DFT results

Q: What does PBEsol give for Ca2Zn2SiAs (P-6m2, #187)?
A: The bulk modulus B0 is 55 GPa.

Task: estimate the EAM (force field) result for PdPt3Ag4 (C222).
Answer: bulk modulus B0 189 GPa

Task: estimate the PBEsol result for TaGaF6 (Fm-3m, #225).
Answer: bulk modulus B0 19 GPa

Q: What does PBEsol give for ZrNb3Pd4Ga4 (Cm)?
A: The bulk modulus B0 is 175 GPa.

Task: estimate the GFN1-xTB (tight binding) result for Al3P2As (I-4m2, #119).
Answer: bulk modulus B0 69 GPa

Q: What does PET-MAD-S 1.6 (machine-learned potential) give for CsMgBeF5 (P1)?
A: The bulk modulus B0 is 16 GPa.

Q: What does PBEsol give for Os3As2 (P-3m1, #164)?
A: The bulk modulus B0 is 245 GPa.

Task: estimate the PBEsol result for GePtS2Se2 (Imm2, #44).
Answer: bulk modulus B0 50 GPa

Task: estimate the HISS result for chalcopyrite ZnSiN2.
Answer: bulk modulus B0 232 GPa

Task: estimate the PET-MAD-S 1.6 (machine-learned potential) result for Li2RaGeSe4 (I-42m, #121).
Answer: bulk modulus B0 40 GPa

Q: What does SevenNet-0 (machine-learned potential) give for ZnCd3P8 (P1, #1)?
A: The bulk modulus B0 is 45 GPa.

Q: What does HSE06 give for SrCaCd2Sn2 (P3m1)?
A: The bulk modulus B0 is 43 GPa.

Task: estimate the HSE03 result for In4NP2Sb (P-4m2, #115).
Answer: bulk modulus B0 70 GPa

Task: estimate the MACE-MPA-0 (machine-learned potential) result for MgScNi4 (F-43m, #216).
Answer: bulk modulus B0 130 GPa

Task: estimate the HSE06 result for TaIrCo (P63/mmc, #194).
Answer: bulk modulus B0 312 GPa

Task: estimate the PBEsol result for Au3VTe4 (P-43m, #215).
Answer: bulk modulus B0 29 GPa

Q: What does r²SCAN give for Ti3RuPt2Fe3Al3 (Imm2, #44) (remark: doubtful)?
A: The bulk modulus B0 is 182 GPa.

Task: estimate the MACE-MPA-0 (machine-learned potential) result for SrMg2Au (Cmcm, #63).
Answer: bulk modulus B0 29 GPa

Q: What does PET-OMAD-S (machine-learned potential) give for Cd2Zn2SeTe3 (R3m, #160)?
A: The bulk modulus B0 is 46 GPa.

Q: What does PBEsol give for TaNb2Pd3 (P4/mmm, #123)?
A: The bulk modulus B0 is 219 GPa.

Task: estimate the PET-OMat-S+D3(BJ) (machine-learned potential) result for Mg4NbBiN6 (Cm, #8).
Answer: bulk modulus B0 115 GPa

Task: estimate the PBEsol result for Hf2MgN (Cmcm, #63).
Answer: bulk modulus B0 114 GPa

Task: estimate the MACE-MPA-0 (machine-learned potential) result for Zr6MnFe2Rh3 (Cmmm, #65).
Answer: bulk modulus B0 143 GPa

Task: estimate the PBEsol result for TaPdIn (Cmcm, #63).
Answer: bulk modulus B0 169 GPa

Task: estimate the PBEsol result for BaZnIn (C2/m, #12).
Answer: bulk modulus B0 31 GPa

Task: estimate the PET-OMat-S (machine-learned potential) result for Ni3Zn3Si (R-3m).
Answer: bulk modulus B0 137 GPa

Q: What does PET-MAD-S 1.6 (machine-learned potential) give for RhPtZnIn (Pmmm, #47)?
A: The bulk modulus B0 is 157 GPa.

Task: estimate the PET-OMat-S+D3(BJ) (machine-learned potential) result for HfZrN2O (I4mm).
Answer: bulk modulus B0 158 GPa

Q: What does PBEsol give for Cd3Ga3Sb3SeS2 (Cm) (remark: doubtful: it relaxed to a cell whose proportions differ from the given one's by over 8%)?
A: The bulk modulus B0 is 54 GPa.

Q: What does PET-OMat-S (machine-learned potential) give for Mg3Ir2Cu (Cmmm, #65)?
A: The bulk modulus B0 is 117 GPa.

Q: What does MACE-MPA-0 (machine-learned potential) give for ZrNbAlC (P63mc, #186)?
A: The bulk modulus B0 is 142 GPa.

Task: estimate the MACE-MPA-0 (machine-learned potential) result for Sc4PdPt3Zn2 (Cm, #8).
Answer: bulk modulus B0 107 GPa